The band of the O-H stretch of hydrogen-bonded OH bonded to Si (the higher in wavenumber of 2 such; one mode per cell) at the reacting site before the step O-H* + SiMe3(NEt2) → O-SiMe2(NEt2)* + CH4 on amorphous SiO2 with 4.1 OH per nm² (1.5 nm² cell) was studied in DFT (PBEsol) (remark: not checked against measurements; one small patch, and a learned potential made the glass), where its infrared intensity (per cell, field normal to the surface) equals 12 km/mol.